Simulation summary

Q: What does LDA give for MoP (space group P-6m2) (-3% uniaxial strain along [11-20], other dimensions held)?
A: The mean density of states in a window of roughly ±0.2 eV centred on EF is 0.352 states/eV per atom, the mean carrier speed at the Fermi energy is 6.726 10⁵ m/s, the strain energy per atom is 15.83 meV per atom and the σ_uniaxial (tensile > 0) is -12.40 GPa.

Task: estimate the PW91 result for SrAl2Si2 (strontium aluminum silicide) (space group P-3m1) (+1% uniaxial strain along [0001]).
Answer: mean density of states in a window of roughly ±0.2 eV centred on EF 0.126 states/eV per atom

Task: estimate the PBEsol result for intermetallic ScNbNi2 (space group Pm) (+2.4% uniaxial strain along [100]).
Answer: mean density of states in a window of roughly ±0.2 eV centred on EF 0.810 states/eV per atom, mean carrier speed at the Fermi energy 1.966 10⁵ m/s, strain energy per atom 1.998 meV per atom and σ_uniaxial (tensile > 0) 1.518 GPa

Task: estimate the PBE result for CdPdO2 (cadmium palladium oxide) (space group P4/mmm).
Answer: mean density of states in a window of roughly ±0.2 eV centred on EF 0.426 states/eV per atom, mean carrier speed at the Fermi energy 3.489 10⁵ m/s, Hill shear modulus 25.93 GPa, Young's modulus E in the Hill approximation 72.74 GPa, single-crystal elastic constant C11 266.4 GPa and single-crystal elastic constant C12 174.5 GPa

Q: What does r2SCAN give for a two-dimensional structure of SnTi2TeS2Se3?
A: The mean density of states in a window of roughly ±0.2 eV centred on EF is 0.225 states/eV per atom.

Q: What does vdW-DF-cx give for intermetallic CaPb3 (space group Pm-3m) (remark: doubtful)?
A: The mean density of states in a window of roughly ±0.2 eV centred on EF is 0.361 states/eV per atom and the mean carrier speed at the Fermi energy is 5.298 10⁵ m/s.

Task: estimate the PBEsol result for Pt4GeSi3 (space group Pm) (-1.2% uniaxial strain along [100]).
Answer: mean density of states in a window of roughly ±0.2 eV centred on EF 0.229 states/eV per atom, strain energy per atom 1.275 meV per atom and σ_uniaxial (tensile > 0) -2.207 GPa

Task: estimate the PBEsol result for Ta2B (space group I4/mcm) (on the lattice of Mo2B).
Answer: mean density of states in a window of roughly ±0.2 eV centred on EF 0.439 states/eV per atom

Q: What does LDA give for intermetallic YGa3 (space group Pm-3m) (on the lattice of YAl3)?
A: The mean density of states in a window of roughly ±0.2 eV centred on EF is 0.428 states/eV per atom, the Hill shear modulus is 44.40 GPa, the Young's modulus E in the Hill approximation is 112.1 GPa, the single-crystal elastic constant C11 is 138.7 GPa, the single-crystal elastic constant C12 is 48.63 GPa and the single-crystal elastic constant C44 is 44.00 GPa.

Task: estimate the r2SCAN result for Ti2CSn MAX phase (+1.6% biaxial strain in the (0001) plane).
Answer: mean density of states in a window of roughly ±0.2 eV centred on EF 0.445 states/eV per atom, strain energy per atom 7.564 meV per atom and direction-averaged in-plane stress σip (positive for tension) 4.972 GPa

Task: estimate the PBE result for PdNiSi2 (palladium nickel silicide) (space group Pmn2_1) (-3% biaxial strain in the (100) plane, other dimensions held).
Answer: mean density of states in a window of roughly ±0.2 eV centred on EF 0.234 states/eV per atom, strain energy per atom 28.71 meV per atom and direction-averaged in-plane stress σip (positive for tension) -11.85 GPa

Task: estimate the PBEsol result for WTiO4 (tungsten titanium oxide) (space group Cmmm) (at 5 GPa).
Answer: mean density of states in a window of roughly ±0.2 eV centred on EF 0.570 states/eV per atom